crystal & space group & case & method & remark & result & observed \\
\hline
Nb2WMo3 & Cmmm & neutral Nb-on-W antisite, 36-atom cell, from the pure elements & DFT-r2SCAN & - & defect formation energy -0.18 eV & - \\
Sn2Pd5 & No. 15 & Bi-for-Sn substitution, on 1 of 8 sublattice sites & DFT-HSE06 & - & ΔE_sub 0.89 eV & - \\
Ti2RuPt5 & Pbam & neutral Ti vacancy, 32-atom cell & DFT-r2SCAN & - & average outward breathing displacement of the defect's nearest neighbours -0.008 Å; largest displacement of a host atom 0.075 Å & - \\
VBiZn2O6 & No. 2 & Ge-for-Bi substitution, on 1 of 4 sublattice sites & vdW-DF-cx & doubtful: it includes the strain energy of another functional's geometry & ΔE_sub 1.00 eV & - \\
Y3Sb2S & No. 164 & Sn-for-Sb substitution, on 1 of 8 sublattice sites & N12 & - & density of states within about 0.4 eV of the Fermi energy 0.325 states/eV per atom & - \\
FeCoGaSi & F-43m & - & PET-OMat-S (machine-learned potential) & - & K0 200 GPa & - \\
Cu3Ag17 & No. 1 & Cd-for-Ag substitution (site 13 of 17), on 1 of 34 sublattice sites & DFT-HSE06 & - & density of states within about 0.4 eV of the Fermi energy 0.223 states/eV per atom & - \\
Al2ZnCu4Mn & No. 123 & neutral antisite Mn on the Al sublattice (next to 8 Cu and 4 Zn), supercell size: 32 atoms & DFT-PBEsol & - & density of states within about 0.4 eV of the Fermi energy 0.458 states/eV per atom; spin polarisation in the vicinity of the Fermi level -25.95 %; cell spin magnetic moment 15.64 μB; maximum local spin moment 3.361 μB & - \\
(100) Ag2Pd5Zr surface & No. 139 & d_slab = 6.0 Å & PET-MAD-S 1.6 (machine-learned potential) & - & E_surf 1.70 J/m2 & - \\
(110) Rb2TeO2F4 surface & No. 12 & d_slab = 20.7 Å & DFT-HSE06 & - & ionization potential (IP) 6.91 eV & - \\
Sn3InAg4Ba2 & No. 115 & neutral antisite In on the Ba sublattice, supercell size: 30 atoms & DFT-PBEsol & - & density of states within about 0.4 eV of the Fermi energy 0.488 states/eV per atom & - \\
Fe5Ni6Ge & Immm & (001) surface, 10.5 Å film & PBEsol+DMFT & - & largest persistent d-electron local moment in the paramagnet 2.717 μB; largest instantaneous d-electron local moment 2.864 μB & - \\
(100) Ga2Mg5Ba surface & No. 71 & d_slab = 11.2 Å & HSE12 & doubtful: it includes the strain energy of another functional's geometry & E_surf 0.83 J/m2 & - \\
magnesium orthosilicate (Mg2SiO4) & No. 36 & Ru-for-Si substitution, on 1 of 6 sublattice sites & DFT-PBEsol & doubtful & theoretical largest eigenvalue gap in the neighborhood of the Fermi level 1.787 eV & undoped Mg2SiO4 (forsterite, Pnma): band gap 8.7 eV (300 K, normal-incidence specular reflectance) \\
ZrSSe & No. 31 & nanosheet, thickness 1 layer & DFT (LDA) & - & E_vac − E_CBM 5.45 eV & - \\
Ni2Pd5 & No. 139 & Li-for-Ni substitution, on 1 of 10 sublattice sites & DFT-r2SCAN & doubtful: it includes the strain energy of another functional's geometry & ΔE_sub -0.36 eV & - \\